DFT results

Fe2Ir3Zn in P4/mmm by r²SCAN -> interband ε2 (0.5 eV) 20, interband ε2 (0.75 eV) 17, interband ε2 (1 eV) 17, interband ε2 (1.25 eV) 19, interband ε2 (1.5 eV) 24, interband ε2 (2 eV) 29
Pd3VS4 in P-43m by r²SCAN -> interband ε2 (3 eV) 9.8, interband ε2 (5 eV) 2.7
Ga6Zn6Ca in Immm by r²SCAN -> interband ε2 (3 eV) 13, interband ε2 (5 eV) 2.6
Ni4TiHf2Ge4 in Immm by r²SCAN -> interband ε2 (0.5 eV) 52, interband ε2 (0.75 eV) 37, interband ε2 (1 eV) 33, interband ε2 (1.25 eV) 30, interband ε2 (1.5 eV) 23, interband ε2 (2 eV) 22
ScLa4Sb5 in I4/mmm by r²SCAN+rVV10 -> interband ε2 (0.5 eV) 4.8, interband ε2 (0.75 eV) 11, interband ε2 (1 eV) 12, interband ε2 (1.25 eV) 14, interband ε2 (1.5 eV) 13, interband ε2 (2 eV) 11
W4V5Ti in P4/mmm by r²SCAN -> interband ε2 (0.5 eV) 112, interband ε2 (0.75 eV) 60, interband ε2 (1 eV) 44, interband ε2 (1.25 eV) 28, interband ε2 (1.5 eV) 22, interband ε2 (2 eV) 22
Sn3AgCa4 in P4/mmm by r²SCAN -> interband ε2 (0.5 eV) 79, interband ε2 (0.75 eV) 42, interband ε2 (1 eV) 19, interband ε2 (1.25 eV) 12, interband ε2 (1.5 eV) 17, interband ε2 (2 eV) 14
SnCu2La2 in Cmmm by r²SCAN -> interband ε2 (3 eV) 11, interband ε2 (5 eV) 6.9